Calculated properties

compound  space group  system  functional  remark  E_surf [J/m2]
Ga1 Ti1 Zn1  P-6m2  (11-20) slab, film thickness 16.7 Å  PBEsol  -  1.62
Cu2 Si2 Y1  I4/mmm  (100) slab, film thickness 3.9 Å  PET-OMAD-S (machine-learned potential)  -  1.68
Ni5 Ru1  Pmmn  (010) slab, film thickness 15.0 Å  PET-OMat-S (machine-learned potential)  -  2.23
GaAlAsSb  Cm  (010) surface, 10.6 Å film  LDA  doubtful: it includes the strain energy of another functional's geometry  0.57
Al2 As5 B2 In1  Cm  (010) slab, film thickness 3.8 Å  HSE06  -  0.53
As1 Bi1 S3  Pnma  (010) slab, film thickness 7.5 Å  PBEsol  -  0.38
Au2 Pd1 Sn4  C2/m  (010) slab, film thickness 10.4 Å  r2SCAN  -  0.85
Pd1 Ti1 Zr1  P4/nmm  (001) slab, film thickness 10.5 Å  r2SCAN+rVV10  doubtful: it includes the strain energy of another functional's geometry  2.63
In3 Ir1  Pnma  (100) slab, film thickness 7.5 Å  HSE06  doubtful: it includes the strain energy of another functional's geometry  1.08
GdCuGa3  I4mm  (100) surface, 8.2 Å film  HSE06  doubtful: it includes the strain energy of another functional's geometry  1.15
Mn2FeGe  F-43m  (110) surface, 4.0 Å film  LDA+SOC  doubtful: it includes the strain energy of another functional's geometry  2.98
Al2 Si2 Yb1  P-3m1  (11-20) slab, film thickness 16.5 Å  PBEsol  -  1.20
Cl2 H3 Rb5  C2/m  (010) slab, film thickness 6.5 Å  r2SCAN+D4  doubtful: the cells may differ in a second way, such as a distortion that only some of them made, so their differences needn't come from the stated change  0.28
Eu2 O2 S1  P-3m1  (10-11) slab, film thickness 5.9 Å  PBEsol  -  1.32
Er1 Ge1 Ti1  P4/nmm  (001) slab, film thickness 7.6 Å  SevenNet-l3i5 (machine-learned potential)  -  0.52
Na2 Se4 Ta1 V1  P-6m2  (11-20) slab, film thickness 8.6 Å  vdW-DF  doubtful: it includes the strain energy of another functional's geometry  0.59